Calculated properties

Zr-O bond breaking by NH3(aq) in ZrO2 modeled as a Zr(OH)3-OZr(OH)3 cluster, explicit solvation by 3 further H2O, 1 mol dm⁻³ etchant, mechanism in which the metal first coordinates the new ligand / r2SCAN-D4/SMD//B3LYP-D4 (remark: this method missed its lab check; the metal has fewer neighbors than in many solids, so may react far more easily than its film; the metal may hold too few waters; ωB97M-V's barriers on metals are below measured ones; forms with a further bridge, which can be much lower, were left out) / overall free-energy barrier ΔG‡ (25 °C, largest climb from the reactants or any earlier minimum) 59.5 kJ mol⁻¹ / log10 of the per-bond transition state theory rate in s⁻¹ at 25 °C in 1 M etchant 2.4